Simulation summary

* Bi2NaSb3O11 (No. 201): r²SCAN shifted to the HSE06 gap threshold energy for direct absorption of 10 per micrometer 4.90 eV, α_dir(589 nm) 0.00 per μm, limiting efficiency of a 0.5-micrometre-thick solar cell based on the direct absorption spectrum 0.0 %